DFT results

| formula | system | theory | total spin population on the Hf atoms [electrons] | total spin population on the O atoms [electrons] |
|---|---|---|---|---|
| baddeleyite-type HfO2 | Hf interstitial (Hf_i), q = +3, S = 1/2, approximately C1 symmetry | DD-PBE0 on HSE06 geometries | 0.74 | 0.26 |